In the lab, unstrained ZnTe (sphalerite, F-43m) shows a band gap of 2.2 eV.
Q: What does HSE06@PBE give for ZnTe ((110) in-plane biaxial strain of +0.5%)?
A: The calculated minimum direct energy gap is 2.156 eV.

Q: What does GGA-PBE give for tetragonal Sn2Fe3Mn3N2 [P-4m2]?
A: The N(E) within ~0.2 eV of EF is 0.843 states/eV per atom, the spin polarization near the Fermi level is -0.62 % and the highest spin moment of any atom is 2.188 μB.

Q: What does MACE-MPA-0 (machine-learned potential) give for orthorhombic MnCoAs2 [Pmn21] (at 8 GPa)?
A: The volume is 13.3 Å³/atom.

Q: What does SevenNet-0 (machine-learned potential) give for trigonal AlGaIn2Sb4 [P3m1]?
A: The volume is 33.3 Å³/atom.

Q: What does SCAN give for trigonal ordered Mg0.5Zn0.5O [P3m1] (remark: doubtful: it includes the strain energy of another functional's geometry)?
A: The E_f is -2.30 eV/atom.

Task: estimate the r2SCAN+rVV10 result for α-AuO2F6 (at 2 GPa) (remark: doubtful: the result may owe much to the strain of another method's geometry).
Answer: N(E) within ~0.2 eV of EF 0.784 states/eV per atom

Task: estimate the r²SCAN result for orthorhombic ordered Hf0.75Zr0.25O2 [Amm2] (-2.4% uniaxial deformation along [010]) (remark: doubtful: it includes the strain energy of another functional's geometry).
Answer: elastic strain energy 6.474 meV atom⁻¹

Task: estimate the GGA-PBEsol result for tetragonal ZnPb4Se5 [I4/mmm] (remark: doubtful: the gap is so narrow that the bands may be inverted).
Answer: mh* (harmonic average over directions) 0.316 m0